Calculated properties

bare monoclinic ZrO2(-111), surface Zr atom (bonded to 5 O, and to O of the adsorbate; 1.1 Å below the adsorbate-free surface's top heavy atom) beside intact adsorbed EtCOOH, coverage 0.75 per nm² / HSE06 ΔSCF on r²SCAN+rVV10 geometries (remark: its lab check passed, but had no case like this; at best metastable, as a reacted form is lower; a bond of the surface opens; less sure for a transition metal in a compound) / XPS chemical shift of Zr 3d5/2 from the substrate component: -0.10 eV